DFT results

* NbNiGe (I4/mmm, No. 139): r²SCAN density of states within about 0.4 eV of the Fermi level 0.615 states/eV per atom
* V2Ir9Ni (P4/mmm, No. 123): mBEEF density of states within about 0.4 eV of the Fermi level 0.837 states/eV per atom
* SnPt3S3Se5 (Pm, No. 6), neutral Pt vacancy (next to 1 S and 5 Se), supercell of 24 atoms: rVV10 density of states within about 0.4 eV of the Fermi level 0.352 states/eV per atom
* Zr5CN4 (Immm, No. 71): r2SCAN+SOC density of states within about 0.4 eV of the Fermi level 0.299 states/eV per atom